Calculations on IrPd₂NiGe₂ (P-4m2) with DFT-PBE yield a volume of 15 Å³/atom.
With DFT (LDA), we obtain for ThCr2Si2-type SrCo₂P₂(101) (I4/mmm) (t_film = 7.1 Å) a computed band gap of 0.0 eV.
With DFT (LDA), we obtain for zinc blende Si₀.₅Ge₀.₅(110) (9.9 Å film with H-terminated surfaces) an ionization energy of 4.6 eV.
With PET-OMAD-S (machine-learned potential), we obtain for β-Sn₃N₄(0001) (t_film = 3.5 Å) a surface energy of 0.9 J/m2.